DFT results

Ga3AlP4 (P-43m), Zr on Ga's site, an ordered alloy by DD-RSH-CAM => d<sub>NN</sub>(Zr–P) at q = +1 2.50 Å, Δr(Zr) from the lattice site, q = +1 0.03 Å, d<sub>NN</sub>(Zr–P) at q = 0 2.52 Å, Δr(Zr) from the lattice site, q = 0 0.02 Å, d<sub>NN</sub>(Zr–P) at q = -1 2.52 Å, Δr(Zr) from the lattice site, q = -1 0.02 Å